Crystal, Space group, Case, Method, Result
alpha-Cr, -, -0.5% equibiaxial strain in (001), vdW-DF, DOS within ~0.2 eV of E_F 0.689 states/eV per atom; average Fermi velocity 5.464 10⁵ m/s
SrCaPb₄O₁₀, P1, -, r2SCAN0, computed minimum vertical band gap 2.442 eV